DFT results

Task: estimate the vdW-DF-cx result for AuMnZn6 in P4/mmm, tetragonal (FM spin arrangement).
Answer: density of electronic states g(E) within roughly 0.4 eV on either side of the Fermi level 0.353 states/eV per atom, spin polarization near the Fermi level -21.40 % and highest spin moment of any atom 2.842 Bohr magnetons